Simulation summary

rev-vdW-DF2 predicts that atomic nitrogen on Ru(10-10) (N adlayer at 10.1 at./nm² (7 at./cell), energetically preferred site of the most weakly held atom, rest of the layer still on the surface) (remark: metastable, as a structure with two adatoms bonded lies lower) has a frequency ν of the softest of the three localized N modes with the host held fixed of 373 cm⁻¹, a vibrational wavenumber of N in the frozen host (intermediate mode of three) of 468 cm⁻¹ and a largest of the three nitrogen vibration frequencies in the rigid-lattice approximation of 617 cm⁻¹.